Formula & Symmetry & System & Functional & Remark & PAW-sphere p spin population of the atom [electrons] \\
\hline
sapphire (aluminum oxide) & - & V$_{Al}$ center, charge 0, spin 3/2, about C3 symmetry, nucleus: O with 4 Al at 1.86 to 2.08 Å, 2.29 Å from the atom with the most spin, mean of 3 alike & HSE & the ground state is unsure & 0.125 \\
polar orthorhombic hafnia & Pca2$_{1}$ & C$_{O}$ center, charge -1, spin 1/2, on the O site with 4 Hf at a mean 2.18 Å, about C1 symmetry, nucleus: O with 4 Hf at 2.12 to 2.26 Å, 2.53 Å from the atom with the most spin & HSE & the electron may be partly the host's own & 0.050 \\
α-quartz silica & - & Al$_{Si}$–Cu$_{i}$ center, charge -1, spin 1/2, about C2 symmetry, nucleus: O with 1 Si at 1.60 Å, 1 Al at 1.75 Å and 1 Cu at 2.07 Å, 2.07 Å from the atom with the most spin, mean of 2 alike & HSE & this charge is never the stable one & 0.008 \\